DFT results

[r²SCAN+rVV10] polar o-phase (Pca21) Hf₀.₅Zr₀.₅O₂ (011) film with 8 layers of metal ions and vacuum on both sides, pristine surfaces, applied biaxial strain +1.5%, c-axis polarization, Hf and Zr occupying alternate cation planes (remark: not checked against measurements; it may have no barrier to the lower form; only metastable; the k-mesh can miss a band edge): electron affinity E_vac − EC (bulk EC, surface with positive bound polarization charge) = 1.08 eV, electron affinity (EA) based on the bulk conduction band edge, on the face with negative polarisation charge = 2.72 eV
[PBEsol ΔSCF on r²SCAN+rVV10 geometries] bare m-ZrO₂(1̄11) surface, surface O atom (bonded to 2 Zr, and to In of the adsorbate; level with the adsorbate-free surface's top heavy atom) beside intact adsorbed InMe3, surface concentration Γ = 0.75 nm⁻² (remark: its lab check passed, but had no case like this): O 1s core-level binding energy (CLBE, from the surface's pre-adsorption vacuum level, aligned to one measured peak) = 534.71 eV, EB(O 1s) − EB(substrate O 1s) = -0.62 eV